Simulation summary

TlLi<sub>2</sub>AsS<sub>4</sub> in No. 121 by DD-r²SCANH => strong optical absorption onset E<sub>onset</sub> at 10 μm⁻¹ 4.207 eV, optical reflectivity at a wavelength of 589 nm 16.81 %, n at 589 nm 2.390, optical extinction coefficient at a wavelength of 589 nm 0.000, n at 193 nm 2.473, optical extinction coefficient at a wavelength of 193 nm 1.419
Ga<sub>2</sub>CdPtBa in No. 119 by GGA-PBEsol => formation enthalpy -0.49 eV per atom
Al<sub>6</sub>VTa in No. 65 by GGA-PBEsol => formation enthalpy -0.30 eV per atom
YSb in P4/mmm by r²SCAN => average DOS within approximately ±0.2 eV of the Fermi level 0.612 states/eV per atom, ⟨v<sub>F</sub>⟩ 3.826 10⁵ m/s
ScSe<sub>4</sub> in No. 124 by HSE => average DOS within approximately ±0.2 eV of the Fermi level 0.218 states/eV per atom
Hg<sub>3</sub>MgSTe<sub>3</sub> in No. 25 by SOGGA => average DOS within approximately ±0.2 eV of the Fermi level 0.022 states/eV per atom
Pd<sub>3</sub>ScZn<sub>2</sub> in No. 123 by r²SCAN => formation enthalpy -0.71 eV per atom
AgAuO2 in Cmcm by r²SCAN => average DOS within approximately ±0.2 eV of the Fermi level 0.080 states/eV per atom
CuMgBa in No. 129 by r²SCAN => average DOS within approximately ±0.2 eV of the Fermi level 0.727 states/eV per atom, G<sub>H</sub> 9.50 GPa, Hill-averaged Young's modulus 23.47 GPa, c<sub>11</sub> 40.97 GPa, c<sub>12</sub> 14.18 GPa, c<sub>13</sub> 10.18 GPa
MgPb<sub>3</sub>O in No. 221 by OFR2 => formation enthalpy -0.29 eV per atom
Ti3PtB4 in Pmmm, on the lattice of V3PtB4 by SG4 => average DOS within approximately ±0.2 eV of the Fermi level 0.366 states/eV per atom
Al<sub>8</sub>NiCoRh<sub>6</sub> in No. 139, biaxially strained by +1.5% in the (001) plane by PET-MAD-S 1.6 (machine-learned potential) => volume per atom 13.1 A^3/atom
Cu<sub>2</sub>Ni<sub>9</sub>Fe in No. 123 by WC => average DOS within approximately ±0.4 eV of the Fermi level 1.189 states/eV per atom, spin polarisation in the vicinity of the Fermi level -49.47 %, largest atomic spin magnetic moment 2.765 μB
PbGeTeO<sub>6</sub> in No. 188, with the lattice vectors of BaGeTeO<sub>6</sub> by mBJ => average electron effective mass 0.47 m_e
Cu<sub>3</sub>Mn<sub>4</sub>LuO<sub>12</sub> in No. 204 by r²SCAN => net magnetic moment μ 0.80 μB per atom
Pt<sub>4</sub>Pd in No. 12 by vdW-DF-cx => average DOS within approximately ±0.2 eV of the Fermi level 1.839 states/eV per atom